DFT results

Task: estimate the PBEsol result for MgAuF3 in Pm-3m.
Answer: formation energy from the elements -2.10 eV atom⁻¹